DFT results

When Fe$_5$O$_2$F$_8$ [P2$_1$/c, No. 14] is calculated with r²SCAN+U, the ⟨q$_{Bader}$⟩(Fe) is 1.76 e, the ⟨q$_{Bader}$⟩(O) is -1.23 e and the ⟨q$_{Bader}$⟩(F) is -0.79 e. When Pd$_3$ScLa [P2$_1$/c, No. 14] is calculated with r²SCAN, the ⟨q$_{Bader}$⟩(La) is 1.45 e, the ⟨q$_{Bader}$⟩(Sc) is 1.57 e and the ⟨q$_{Bader}$⟩(Pd) is -1.01 e.